Within r2SCAN, Ca3Lu (Pm-3m) is found to have a magnetic moment of 0.00 μB per atom.